Computed values

We ran r2SCAN on cristobalite-type BPO$_4$ and found that its minimum vertical gap E$_g$,dir of the model's initial r²SCAN bands is 8.35 eV.